First-principles data

ωB97X-D3(BJ) gives gaseous HfCl(OMe)3⁻ (doublet, anion of: chlorotrimethoxohafnium) (remark: the ion is at best metastable) a θ_max(O–Hf–O) of 158 °.